Simulation summary

At the DFT (LDA) level, FeCoNi2 [P4/mmm] shows a lowest optical phonon at the zone centre (negative if imaginary) of 208.6 cm⁻¹.